Computed values

With TASK, we obtain for interstitial H near the interface of SiO2 on Si(110) (3.4 Å into the Si from interface 2, bonded to 2 Si at charge +1, bonded to 1 Si at charge -1) (remark: one site in one model; a metastable level in HSE06; its depth differs with its charge; the same calculation in HSE06 missed its lab check) a transition level above valence band of Si (+1/0) of 0.69 eV and a transition level above valence band of Si (0/-1) of 0.83 eV.